Computed values

[r²SCAN] LaIn₂Sn₂ [Cmcm]: absorptive part of the interband relative permittivity at 3 eV = 13, absorptive part of the interband relative permittivity at 5 eV = 4.7